Computed values

According to DD-RSH-CAM, interstitial Zn in 1T-HfS2 in P-3m1 (remark: a further charge may be stable; a lower state may be missing; this method missed its lab check) has a highest stable charge of 2 e and a lowest stable charge of 0.00 e.

According to r2SCAN+rVV10, polar orthorhombic (Pca21) ZrO2 with Ga on 6.25% of the cation sites and compensating vacancies on 1.56% of the O sites ((111)-oriented film at 0% biaxial strain, single Zr30Ga2O63 special quasirandom structure) has a mean Born effective charge of Ga of 3.50 e, a mean Born effective charge of Zr of 5.34 e and a mean Born effective charge of O of -2.65 e.

According to HSE06 ΔSCF on r2SCAN+rVV10 geometries, silanol-terminated SiO2 (α-cristobalite, (101) face) with 4.9 single ≡Si–OH sites per nm² (remark: its lab check passed, but had no case like this) has a core-level Si 2p3/2 binding energy (interior line, about 4 Å deep, from the vacuum level, calibrated to one measured line) of 108.69 eV and a core-level O 1s binding energy (interior line, about 4 Å deep, from the vacuum level, calibrated to one measured line) of 537.95 eV.

According to HSE06 on r2SCAN geometries, an O atom (of a hydroxyl; neighbours Ga at 1.85 Å (which has 4 O), Zn at 2.18 Å (5 O); H at 0.972 Å; 0.97 Å from the defect) at interstitial H (charge +1; as a hydroxyl; nearest metals Ga at 2.4 Å, Zn at 2.5 Å, Ga at 3.1 Å, In at 3.2 Å and Zn at 3.7 Å) in amorphous In-Ga-Zn oxide (In:Ga:Zn = 3:2:1) (remark: such values missed their lab check; a learned potential made the glass; the sign means little, as η is near 1) has a quadrupole coupling C_Q of ¹⁷O of -6.68 MHz and a field-gradient asymmetry η of 0.93.

At the r2SCAN level, an O atom (bonded to 1 In and 3 Zn at 1.98 to 2.11 Å) in amorphous InZnO_x (In/Zn = 1/1) (quenched, defect-free, sample ID 3) (remark: such values missed their lab check; a learned potential made the glass; the sign means little, as η is near 1) shows a quadrupole coupling C_Q of ¹⁷O of 2.38 MHz and a field-gradient asymmetry η of 1.

At the ωB97M(2)//PBE0-D3(BJ) level, the gas-phase reaction Mg(mmp)2 → Mg(mmp) + mmp (mmp: 1-methoxy-2-methyl-2-propoxo) (remark: not checked against measurements) shows a bond dissociation enthalpy at 298 K of 481.6 kJ/mol.

According to RPBE-D3//r2SCAN+rVV10, BMe3 adsorbed on amorphous HfO2 with 6.7 OH per nm² (adsorbed as the whole molecule, 0.84 per square nanometre) (remark: not checked against measurements; one small patch, and a learned potential made the glass) has an adsorption energy (negative if bound) of -0.65 eV.

According to rev-vdW-DF2, SiHCl2 on Si-terminated NiSi2(111) has a net Bader charge on the adsorbate of -0.14 e, a work function change on adsorption (one adsorbate per 1.15 nm²) of 0.23 eV and a highest harmonic wavenumber of the adsorbate of 2144 cm-1.

According to TASK on r2SCAN+rVV10 geometries, V-substituted 2H-WSe2 (P63/mmc, 2% of W replaced, N_V = 3.2×10²⁰ cm⁻³) (bulk layered structure, periodically repeated neutral impurities, r2SCAN+rVV10 lattice of the pure host, spin-orbit coupling not included) (remark: the same calculation in HSE06 missed its lab check) has a theoretical change in the band gap on doping (between the host-like band edges) of -0.042 eV.

At the transition-state theory on optB88-vdW//r2SCAN+rVV10 level, the reaction [C7H7N]H* + HfCl4 → [C7H7N]HfCl3* + HCl at a full inhibitor layer of p-toluidine (bound by toluidine → C7H8N* + ½ H2; 2.0 per nm²) on clean (110) facet of W (10 Pa gas pressure, 1.48 nm² cell) (remark: not checked against measurements; with estimated vibrations) shows a log10 of the net rate per site in s⁻¹, ignoring competing reactions (150 °C) of -7.6, a log10 of the net rate per site in s⁻¹, ignoring competing reactions (250 °C) of -5.7 and a log10 of the net rate per site in s⁻¹, ignoring competing reactions (350 °C) of -5.0.

At the harmonic transition-state theory on RPBE//rev-vdW-DF2 level, splitting of Ti(CH2)Cl3* into TiCl3* + CH2* on the mixed nitrogen/titanium-terminated TiN(100) surface (remark: an earlier saddle may be higher) shows a log10 of the forward rate constant in s⁻¹ (200 °C) of -9.6, a log10 of the forward rate constant in s⁻¹ (300 °C) of -5.7, a log10 of the forward rate constant in s⁻¹ (400 °C) of -2.9 and a log10 of the backward rate constant in s⁻¹ (300 °C, per site at unit coverages) of 7.2.

At the r2SCAN+rVV10 level, t-phase ZrO2 (space group P42/nmc) with 6.25 cation% Gd and 6.25 cation% Nb (σ = 0, single SQS configuration, Zr28Gd2Nb2O64) shows a mean Bader charge of Gd of 2.22 e, a mean Bader charge of Zr of 2.70 e, a mean Bader charge of Nb of 2.84 e and a mean Bader charge of O of -1.34 e.

According to RPBE//rev-vdW-DF2, Ir(cod) adsorbed on Ir(111) (cod: 1,5-cyclooctadiene) (remark: the same calculation in rev-vdW-DF2 missed its lab check) has a formation energy (against Ir(s), CH4(g) and H2(g)) of 8.86 eV.

At the ωB97M-V/SMD//B3LYP-D4 level, Si-O bond breaking by H2O, with assistance from NH3, in the water-solvated SiF3-OSi(OH)3 cluster model of SiO2 (3 additional explicit water molecules, 1 M etchant, associative pathway, not the lowest path found) (remark: this method missed its lab check) shows a Gibbs energy barrier at 25 °C (largest rise from the reactants or any minimum reached first) of 70.3 kJ/mol.

At the LAK on r2SCAN geometries level, an H atom (of a hydroxyl; nearest O at 0.985 and 1.70 Å; its O has Ga at 1.91 Å (which has 5 O), Ga at 2.03 Å (5 O), In at 2.63 Å (7 O)) at interstitial H (charge -1; as a hydroxyl; nearest metals Ga at 2.5 Å, Ga at 2.5 Å, Ga at 2.5 Å, In at 2.5 Å and Ga at 3.1 Å) in amorphous In-Ga oxide (In:Ga = 1:1) (remark: such values missed their lab check, which had only other elements; a learned potential made the glass; metals trap two of the electrons, and in HSE06 such forms are almost never as stable as charge +1; includes a lasting rearrangement of the glass) shows a quadrupole coupling C_Q of ²H of 0.224 MHz and a field-gradient asymmetry η of 0.07.

According to ωB97M-V//r2SCAN+rVV10, the reaction N-H* + Ru(tmm)(CO)3 → N-Ru(CO)3(tmm·H)* (Ru(tmm)(CO)3 = tricarbonyl(trimethylenemethane)ruthenium) on amorphous Si3N4 with 4.3 NH2 and 4.3 NH per nm² (1.16 nm² cell) (remark: r2SCAN+rVV10 missed its lab check on barriers; its edge-sharing tetrahedra may be unusually reactive; one patch of a glass that a learned potential made; the reference surface relaxed to a lower form; the saddle may be that of another motion; the slab has a lower form) has a transition-state energy (relative to the separated reactants) of 0.55 eV.

At the CCSD(T)//ωB97X-D3(BJ) level, the gas-phase dissociation iPrNH2 → iPr + NH2 (parent molecule: isopropylamine) (remark: not checked against measurements) shows a bond dissociation energy at 0 K of 3.60 eV.

According to ωB97M-V//ωB97X-D3(BJ), the gas-phase ion-pair formation e⁻ + InMe2(OPh) → InMe2⁺ + OPh⁻ + e⁻ (remark: not checked against measurements) has a thermochemical threshold energy at 0 K of 6.50 eV.

According to PBEsol, tetragonal (P42/nmc) ZrO2 with Ge on 6.25% of the cation sites (stress-free, one quasi-random Zr30Ge2O64 cell) (remark: the same calculation in r2SCAN+rVV10 missed its lab check) has a mean static permittivity (at fixed strain) of 41.4, a lowest principal static permittivity (at fixed strain) of 21.1, a middle principal static permittivity (at fixed strain) of 50.3 and a highest principal static permittivity (at fixed strain) of 52.7.

According to r2SCAN+rVV10, one Al adatom on freestanding perfect 1H-MoS2 monolayer with the in-plane lattice expanded by 4% biaxially (remark: not checked against measurements) has a barrier to pass through the sheet from where it lands of 2.02 eV.

At the binary-encounter-Bethe (BEB) theory on Hartree-Fock orbitals with an ωB97M-V threshold level, gaseous PtS (name: platinum monosulfide) (remark: not checked against measurements; Hartree-Fock's electronic state may differ from DFT's) shows a total electron-impact ionization cross section at 10 eV of 0.158 Å², a total electron-impact ionization cross section at 12 eV of 0.909 Å², a total electron-impact ionization cross section at 15 eV of 2.44 Å², a total electron-impact ionization cross section at 20 eV of 4.78 Å², a total electron-impact ionization cross section at 30 eV of 7.60 Å² and a total electron-impact ionization cross section at 50 eV of 9.65 Å².

According to HSE06, interstitial C near the interface of SiO2 on the polar faces of 4H-SiC (1.0 Å into the amorphous SiO2 from interface 1, the Si face, (0001), of 4H-SiC against SiO2, bonded to 1 H + 1 O + 1 Si at charge +2, bonded to 1 O + 3 Si at charge -2) (remark: one site in one model; one charge is only metastable; includes a wider rearrangement of the stack; this method missed its lab check) has a transition level above valence band of 4H-SiC (-1/-2) of 3.78 eV, a transition level below conduction band of 4H-SiC (-1/-2) of -0.64 eV, a transition level above valence band of amorphous SiO2 (-1/-2) of 6.00 eV and a transition level below conduction band of amorphous SiO2 (-1/-2) of 1.47 eV.

According to LC-ωPBE, a near-interface N-Ga3 dangling bond for Al2SiO5 on GaN(0001) (1.1 Å into the GaN from interface 2, the N face, (000-1), of GaN against Al2SiO5, total charge 0, reaction: N• + H2 → N-H + H) (remark: one path at one site in one model; the released atom ends up bonded, not free; a doubtful saddle; no saddle lies above both ends; not checked against measurements) has an energy of the transition state relative to the neutral dangling bond alone and H2 in the gas of 0.75 eV.

According to LDA, t-HfO2:Mg (P42/nmc) with 3.12% Mg on the cation sublattice and 1.56% charge-compensating V_O on the O sublattice (0% biaxial strain relative to the polar phase's (111) plane, lowest-energy orientation for this phase, one Hf31MgO63 SQS cell) (remark: the same calculation in r2SCAN+rVV10 missed its lab check; the tetragonal cell is distorted, and is tetragonal only on average) has an energy relative to the polar Pca21 film of 42.4 meV per formula unit.